Calculated properties

| Formula | Symmetry | Case | Theory | CBM effective mass [m₀] |
|---|---|---|---|---|
| trigonal MgPbSe₂ | P3m1 | - | GGA-PBE | 0.43 |
| tetragonal HfAl₂PbO₆ | P4/mmm | at a pressure of 6 GPa | GGA-PBEsol | 0.48 |